Calculated properties

Q: What does r²SCAN give for Pd9Ti5P7 in Amm2, #38?
A: The worst-axis resistivity scaling figure of merit ρ0 × λ is 77.7 ×10⁻¹⁶ Ω m².

Q: What does r²SCAN give for niobium hemicarbide (Nb2C) in Pnnm, #58?
A: The worst-axis resistivity scaling figure of merit ρ0 × λ is 16.8 ×10⁻¹⁶ Ω m².

Task: estimate the r²SCAN result for La3FeC4 in C2/m.
Answer: worst-axis resistivity scaling figure of merit ρ0 × λ 42.9 ×10⁻¹⁶ Ω m² and spin polarization P of the electric current -33 %

Task: estimate the r²SCAN result for InCuNb in I4mm, #107.
Answer: worst-axis resistivity scaling figure of merit ρ0 × λ 44.9 ×10⁻¹⁶ Ω m²

Q: What does r²SCAN+rVV10 give for Bi4Ag3YBa2 in P-4m2, #115?
A: The worst-axis resistivity scaling figure of merit ρ0 × λ is 91.1 ×10⁻¹⁶ Ω m².

Q: What does r²SCAN+rVV10 give for Bi4Pt2Pd in C2/m, #12?
A: The worst-axis resistivity scaling figure of merit ρ0 × λ is 20.1 ×10⁻¹⁶ Ω m².

Task: estimate the r²SCAN result for Sc4PSe3 in I4/mmm, #139.
Answer: worst-axis resistivity scaling figure of merit ρ0 × λ 48.7 ×10⁻¹⁶ Ω m²

Q: What does r²SCAN give for NbFe2B2 in I4/mmm?
A: The worst-axis resistivity scaling figure of merit ρ0 × λ is 21.7 ×10⁻¹⁶ Ω m².

Task: estimate the r²SCAN result for GdNi2SiH in Cmcm.
Answer: worst-axis resistivity scaling figure of merit ρ0 × λ 33.3 ×10⁻¹⁶ Ω m²

Task: estimate the r²SCAN result for Al4W2Ca in I4/mmm, #139.
Answer: worst-axis resistivity scaling figure of merit ρ0 × λ 19.9 ×10⁻¹⁶ Ω m²

Task: estimate the r²SCAN result for WVNb in Imma, #74.
Answer: worst-axis resistivity scaling figure of merit ρ0 × λ 15.4 ×10⁻¹⁶ Ω m²

Q: What does r²SCAN give for RhNiAs4 in P21/c, #14?
A: The worst-axis resistivity scaling figure of merit ρ0 × λ is 27.7 ×10⁻¹⁶ Ω m².

Task: estimate the r²SCAN result for Al4Ni15Ge in P4/mmm, #123.
Answer: worst-axis resistivity scaling figure of merit ρ0 × λ 21.6 ×10⁻¹⁶ Ω m² and spin polarization P of the electric current 12 %

Task: estimate the r²SCAN result for Zn2Ru2SrC in P4/mmm, #123.
Answer: worst-axis resistivity scaling figure of merit ρ0 × λ 28.6 ×10⁻¹⁶ Ω m²

Q: What does r²SCAN give for ZrSc2Ca3As6 in C2/m, #12?
A: The worst-axis resistivity scaling figure of merit ρ0 × λ is 43.5 ×10⁻¹⁶ Ω m².

Task: estimate the r²SCAN result for Sn3PdRh2Sc3 in P-62m, #189.
Answer: worst-axis resistivity scaling figure of merit ρ0 × λ 55.1 ×10⁻¹⁶ Ω m²

Q: What does r²SCAN give for Ni2BaN4 in Cmmm, #65?
A: The worst-axis resistivity scaling figure of merit ρ0 × λ is 226 ×10⁻¹⁶ Ω m².

Q: What does r²SCAN give for Zn3PdZr4 in P4/mmm, #123?
A: The worst-axis resistivity scaling figure of merit ρ0 × λ is 40.0 ×10⁻¹⁶ Ω m² and the spin polarization P of the electric current is 4 %.

Q: What does r²SCAN give for SnRh2As in P21/c, #14?
A: The worst-axis resistivity scaling figure of merit ρ0 × λ is 86.0 ×10⁻¹⁶ Ω m².

Task: estimate the r²SCAN result for RhLaCaGe2 in C2/m, #12.
Answer: worst-axis resistivity scaling figure of merit ρ0 × λ 87.8 ×10⁻¹⁶ Ω m²

Task: estimate the r²SCAN result for Co6ScGe6 in Imm2, #44.
Answer: worst-axis resistivity scaling figure of merit ρ0 × λ 67.6 ×10⁻¹⁶ Ω m²

Task: estimate the r²SCAN+rVV10 result for GaZnSb2 in I-42d, #122.
Answer: worst-axis resistivity scaling figure of merit ρ0 × λ 17.6 ×10⁻¹⁶ Ω m²

Q: What does r²SCAN give for Sn4AuAg in I-4m2, #119?
A: The worst-axis resistivity scaling figure of merit ρ0 × λ is 10.6 ×10⁻¹⁶ Ω m².

Task: estimate the r²SCAN result for HoPtSn in P-62m.
Answer: worst-axis resistivity scaling figure of merit ρ0 × λ 48.4 ×10⁻¹⁶ Ω m²

Task: estimate the r²SCAN+rVV10 result for PtCoTe4 in P2/m, #10.
Answer: worst-axis resistivity scaling figure of merit ρ0 × λ 38.1 ×10⁻¹⁶ Ω m²

Task: estimate the r²SCAN+rVV10 result for NbHfSe4 in C2/m, #12.
Answer: worst-axis resistivity scaling figure of merit ρ0 × λ 175 ×10⁻¹⁶ Ω m²

Task: estimate the r²SCAN result for Hf2CuAl in P4/mmm.
Answer: worst-axis resistivity scaling figure of merit ρ0 × λ 23.9 ×10⁻¹⁶ Ω m²

Task: estimate the r²SCAN result for Al3Ga4InBa2 in P-4m2, #115.
Answer: worst-axis resistivity scaling figure of merit ρ0 × λ 65.8 ×10⁻¹⁶ Ω m²

Task: estimate the r²SCAN+U+rVV10 result for Cr2KF12 in P-1, #2.
Answer: worst-axis resistivity scaling figure of merit ρ0 × λ 738 ×10⁻¹⁶ Ω m² and spin polarization P of the electric current 100 %

Task: estimate the r²SCAN result for Al9Cu3Mg in C2/m, #12.
Answer: worst-axis resistivity scaling figure of merit ρ0 × λ 15.1 ×10⁻¹⁶ Ω m²

Q: What does r²SCAN give for SnZn5Ca6 in Immm, #71?
A: The worst-axis resistivity scaling figure of merit ρ0 × λ is 21.4 ×10⁻¹⁶ Ω m².

Task: estimate the r²SCAN result for PdPtGa2 in P21.
Answer: worst-axis resistivity scaling figure of merit ρ0 × λ 25.3 ×10⁻¹⁶ Ω m²